First-principles data

Calculations on Rh substituting for Ge in kesterite Cu2ZnGeS4 (space group I-4) (1 in 4) with r²SCAN yield a unit-cell parameter a of 5.317 Å, a c of 10.45 Å, a mean distance between the dopant and its 4 nearest neighbours of 2.274 Å and a volumetric strain based on volume per atom of -0.333 %.
With HSE, we obtain for the (110) surface plane of Pd5Cu4 (space group No. 139) (slab thickness = 17.0 Å) (remark: doubtful) a D(E) averaged from about 0.2 eV below to about 0.2 eV above E_F of 0.397 states/eV per atom.
With HSE06+D3(BJ), we obtain for Zr2TiS2Se4 (space group No. 156) a calculated largest gap near E_F of 0.635 eV and a calculated highest occupied to lowest unoccupied eigenvalue gap of 0.635 eV.
Calculations on a neutral Pd-site vacancy (11-fold site) in Pd3Ni3Ag2Sn4 (space group No. 10) (24-atom supercell, referenced to the pure elements) with HSE (remark: doubtful: it includes the strain energy of another functional's geometry) yield a formation energy of 0.94 eV.
Calculations on the (11-20) surface of SrRuNiO6 (space group P312) (7.5 Å film) with SevenNet-l3i5 (machine-learned potential) yield a surface formation energy of 0.67 J/m2.
With BLYP, we obtain for La2Rh2Au (space group No. 65) a calculated bandgap of 0.00 eV.
Calculations on an In substitutional on Ge in ordered TaVGe0.5Si0.5 (space group No. 99) (1 of 4 replaced) with SOGGA yield a D(E) averaged from about 0.4 eV below to about 0.4 eV above E_F of 0.546 states/eV per atom.
Calculations on a thin (010)-oriented layer of IrGa2O6 (about 10 Å thick, orientation given in the ordered crystal's axes, with sulfur in place of the outermost oxygen) with HSE (remark: doubtful) yield a calculated bandgap of 0.41 eV.